ωB97M-V/SMD//B3LYP-D4 with no outer waters gives the aqueous species Au(C2H8N2)(OH)(H2O)²⁺ (square planar, singlet, ligand bound by 2 amine N; ligand, in any protonation state: ethylenediamine) a lowest Au–N_amine Wiberg bond index of 0.40, a maximum Wiberg bond index between Au and ligand amine N of 0.52, a Wiberg bond index (WBI) between Au and the hydroxo ligand of 0.50 and an Au–OH₂ bond order (Wiberg) of 0.29.